DFT results

compound, symmetry, functional, calculated bandgap [eV]
hexagonal Sr2NCl (strontium nitride chloride), P63/mmc, MS2, 2.23